Calculated properties

We ran GGA-PBE on a sheet of GeS (remark: doubtful: it relaxed to a cell whose proportions differ from the given one's by over 8%) and found that its ionization potential is 5.09 eV.